DFT results

Ga3Se2S (#156), P incorporated on the Se sublattice (site 4 of 4), 1 in 12 by r2SCAN+rVV10 → substitution energy 1.66 eV
Sc3TaCo4 (#123) by r²SCAN → density of states N(E) averaged over approximately E_F ± 0.4 eV 0.434 states/eV per atom, spin polarisation near the Fermi level 55.04 %, maximum atom-resolved spin moment 1.269 μ_B
SrMg4Ga2 (#65) by PBEsol → bulk modulus B_0 41 GPa
ZrNb2C2 (#71), (1 0 0) surface, 6.4 Å film by r2SCAN+SOC → density of states N(E) averaged over approximately E_F ± 0.2 eV 0.388 states/eV per atom
dreyerite (BiVO4), (1 0 0) surface, 3.7 Å film by rev-vdW-DF2 → electron affinity χ 4.26 eV
MgSc2SnN4 (Pmm2), neutral Sn vacancy, 32-atom cell by PBEsol (remark: doubtful: the moment doesn't fit the electron count, so bands are partly filled on this k-mesh) → total spin magnetic moment of the cell 3.457 μ_B, maximum atom-resolved spin moment 0.857 μ_B
V3W2Al (#123) by HSE06 → calculated E_g 0.00 eV
V2Mn3CoSi2 (#160) by r²SCAN → cell volume per atom 11.0 Å³ per atom
LaPdGe2 (#63), (0 0 1) surface, 8.8 Å film by vdW-DF2 (remark: doubtful: it includes the strain energy of another functional's geometry) → specific surface energy 0.57 J/m^2
CsKTe3 (Cmc21) by TPSSh → calculated E_g 1.27 eV
LaRh2B2N (#139), neutral vacancy on the La sublattice, 30-atom cell by r²SCAN → density of states N(E) averaged over approximately E_F ± 0.4 eV 0.201 states/eV per atom
SrTiSi2O7 (#63), Fe incorporated on the Si sublattice, 1 in 8 by HSE06 → unit-cell parameter a 5.346 Å, cell parameter along the b axis 14.69 Å, cell length c 7.142 Å, mean dopant-site bond length (CN = 4) 1.756 Å, lattice volume change on a per-atom basis 1.564 %
Ga4BAs3Sb2 (#160), (11-20) surface, 6.0 Å film by vdW-DF3-opt2 → electron affinity χ 4.98 eV
BeHgS2 (#160), (11-20) surface, 7.5 Å film by HSE12 → ionization potential (IP) 6.64 eV
V2NbMoS8 (#44) by v2-sregTM → density of states N(E) averaged over approximately E_F ± 0.4 eV 0.420 states/eV per atom, spin polarisation near the Fermi level -18.30 %, maximum atom-resolved spin moment 0.947 μ_B
Y3PSb2 (#12) by PET-OMAD-S (machine-learned potential) → cell volume per atom 26.2 Å³ per atom
Ca5S4Se (#12) by PBEsol → formation energy per atom -2.17 eV atom⁻¹
L12 MnPt3, Zn incorporated on the Pt sublattice, 1 in 24 by HISS → density of states N(E) averaged over approximately E_F ± 0.4 eV 0.390 states/eV per atom, spin polarisation near the Fermi level 4.72 %, maximum atom-resolved spin moment 4.414 μ_B
Cu2In2Sb (#12), (1 0 0) surface, 17.2 Å film by r²SCAN → density of states N(E) averaged over approximately E_F ± 0.2 eV 0.351 states/eV per atom
Na2Pd3O4 (#71), neutral vacancy on the O sublattice, 36-atom cell, from the pure elements by OFR2 (remark: doubtful: it includes the strain energy of another functional's geometry) → defect formation enthalpy ΔH_f 3.06 eV
Cd4ZnS5 (#160), (11-20) surface, 6.1 Å film by HISS → electron affinity χ 3.58 eV
LaInO (P4/nmm), (100) surface, 10.1 Å film by r2SCAN+D4 → vacuum work function 2.23 eV
BeZn3Se4 (#121), (1 0 0) surface, 5.5 Å film by HSE06 → electron affinity χ 4.77 eV
B4As3P (#215) by MACE-MPA-0 (machine-learned potential) → formation energy per atom -0.12 eV atom⁻¹
TiIrNi2Ge2 (P4mm) by optPBE-vdW → cell volume per atom 14.0 Å³ per atom
Ir2Ni5Ga (Fmmm) by r²SCAN → cell volume per atom 11.8 Å³ per atom
Y2ScAu (#44), (1 0 0) surface, 7.1 Å film by HSE06 → density of states N(E) averaged over approximately E_F ± 0.2 eV 0.712 states/eV per atom
Sr2MgTeO6 (C2/m), Lu substituting for Sr, 1 in 6 by PBEsol → substitution energy 0.46 eV
Ti2Mn2Ir2AlGe (#115) by r²SCAN → density of states N(E) averaged over approximately E_F ± 0.4 eV 0.587 states/eV per atom, spin polarisation near the Fermi level -75.59 %, maximum atom-resolved spin moment 0.669 μ_B
μ-phase Ta6Ni7, (10-11) surface, 4.1 Å film by r2SCAN+rVV10 → vacuum work function 4.29 eV
Cs2Pt3S4 (Fmmm), neutral Pt-on-S antisite, 36-atom cell, from the pure elements by HSE06 → defect formation enthalpy ΔH_f 2.98 eV
Mg3Cd3Zn2S8 (P-4), Ag substituting for Mg (site 1 of 2), 1 in 6 by PBEsol → substitution energy 3.45 eV